HSE06 gives Sc on Zr's site next to Ta on Zr's site in monoclinic ZrO2 [P21/c] (charge -1, spin 1/2, about C1 symmetry, nucleus: Zr with 7 O at 2.05 to 2.28 Å, 3.45 Å from the atom with the most spin) (remark: hardly checked against measurements for such a metal; the isotropic part is numerically unsure by about 3 MHz; the isotropic part lacks core polarization) a principal ⁹¹Zr hyperfine value (smallest in size) of -10.6 MHz, a principal ⁹¹Zr hyperfine value (middle in size) of -12.0 MHz and a principal ⁹¹Zr hyperfine value (largest in size) of -12.6 MHz. HSE06 gives a pair made of substitutional magnesium on the hafnium site and substitutional tungsten on the hafnium site in HZO [Pc, no. 7] (polar orthorhombic phase, Hf and Zr in alternate (001) planes, charge -2, spin 1, about C1 symmetry, nucleus: Zr with 7 O at 2.07 to 2.31 Å, 3.4 Å from the atom with the most spin) (remark: hardly checked against measurements for such a metal; the isotropic part is numerically unsure by about 3 MHz; the isotropic part lacks core polarization) a principal ⁹¹Zr hyperfine value (smallest in size) of -5.16 MHz, a principal ⁹¹Zr hyperfine value (middle in size) of -5.71 MHz and a principal ⁹¹Zr hyperfine value (largest in size) of -6.94 MHz.